Crystal; Symmetry; Functional; Distance to the next valence band [eV]
ZnGeAsP; I2_12_12_1; DFT-r2SCAN; 0.01
dibenzotetrathiafulvalene; P-1; r2SCAN+rVV10; 0.03
orthopyroxene magnesium metagermanate; -; DFT-r2SCAN; 0.00
Pd3PtS4; P4_2/m; DFT-r2SCAN; 0.16
RhSnTe; P2_1/c; DFT-r2SCAN; 0.33
BaSr3O4; Pm-3m; DFT-r2SCAN; 0.00
C4H5N3S; P-1; r2SCAN+rVV10; 0.01
Cs2BaCu2H6; C2/m; DFT-r2SCAN; 0.05